the B-decorated bcc W Σ11(332)[1-10] symmetric tilt GB (interstitial, 1.06 solute atoms/nm²) was studied in PBEsol+SOC + Landauer transport (remark: the same calculation in r2SCAN missed its lab check on pure metals' clean boundaries; the functionals differ widely on the added resistance; may not be converged), where its solute-induced increase in specific grain boundary resistance equals -0.19 fΩ m², its RA equals 1.77 fΩ m², its mean electron reflectance equals 58.3 % and its Landauer conductance divided by cross-sectional area equals 0.3284 ×10¹⁵ S/m².